Within r2SCAN meta-GGA, the asymmetric 88° grain boundary (9 2 -1)/(-4 3 -19) in C11b MoSi2 (remark: not checked against measurements) is found to have a GB energy of 2.22 J m-2.
the Σ83 (119)[1-10] symmetric tilt grain boundary in rock-salt ZrN was studied in DFT (PBEsol) (remark: not checked against measurements), where its GB energy equals 2.349 J m-2.
Within r2SCAN meta-GGA, the asymmetric 45.0° grain boundary (4 -4 1)/(-1 -14 10) (Σ99) in fcc Cu (remark: not checked against measurements) is found to have a GB energy of 1 J m-2.
Within r2SCAN meta-GGA, the (30-35) twin boundary of MoP with the WC structure (remark: not checked against measurements) is found to have a GB energy of 1.466 J m-2 and an areal excess volume of 0.17 Å.
Within HSE06 hybrid DFT, the (01-12) twin boundary in corundum Al2O3 (remark: not checked against measurements) is found to have a GB energy of 0.726 J m-2.
the Σ13 (510)[001] symmetric tilt grain boundary in diamond-cubic Ge was studied in HSE06 hybrid DFT (remark: not checked against measurements; may depend on the cell's size), where its GB energy equals 0.616 J m-2.
Within DFT (PBEsol), the TaC (B1) Σ3(55-1)/(117)[1-10] ATGB (remark: not checked against measurements; a lower structure may exist) is found to have a GB energy of 1.742 J m-2.
the (10-13)[1-210] symmetric tilt grain boundary in hcp Zr was studied in RPBE (remark: the same calculation in r2SCAN missed its lab check), where its GB energy equals 0.284 J m-2.